The Ni interstitial (Ni(i)) in BN (space group F-43m) (net charge: +2, number of unpaired electrons: 2) was studied in GGA-PBEsol, where its d(Ni–B) for the 4 closest B atoms equals 1.79 Å and its d(Ni–N) for the 6 closest N atoms equals 1.90 Å.